{"compound": "L12 MnPt3(221)", "space_group": "Pm-3m, cubic", "method": "r²SCAN", "E_vac − E_F [eV]": 4.9}
{"compound": "Mn5Cu3", "space_group": "P4/mmm, tetragonal", "method": "r²SCAN", "mean atomic volume [Å3/atom]": 13}